{"formula": "non-crystalline Si3N4 functionalized with NH2 at 4.3 groups/nm² and NH at 4.3 groups/nm²", "case": "surface N atom (bonded to H and 2 Si, and to Al of the adsorbate; 0.9 Å below the adsorbate-free surface's top heavy atom) beside intact adsorbed AlMe2Cl, at a coverage of 0.86/nm²", "xc": "r²SCAN+rVV10", "remark": "one small patch, and a learned potential made the glass; the surface is metastable, as it has a lower form", "internuclear distance of the nitrogen-hydrogen bond [Å]": 1.03, "shortest N-Si bond distance [Å]": 1.82, "max. N-Si bond distance [Å]": 1.83, "surface–adsorbate N–Al bond length [Å]": 1.97}
{"formula": "α-cristobalite SiO2(101) with 4.9 Q³ silanols/nm²", "case": "N atom (in C10H31N5Ta; bonded to H, 2 C and Ta) of reacted Ta(NMe2)5 (turned into C10H31N5Ta (with H from the slab, on O)), at a coverage of 0.61/nm²", "xc": "r²SCAN+rVV10", "remark": "other products may be lower", "internuclear distance of the nitrogen-hydrogen bond [Å]": 1.02, "internuclear distance of the nitrogen-carbon bond [Å]": 1.48, "internuclear distance of the nitrogen-tantalum bond [Å]": 2.44, "height z (z = 0 at the top heavy atom of the adsorbate-free surface) [Å]": 1.5}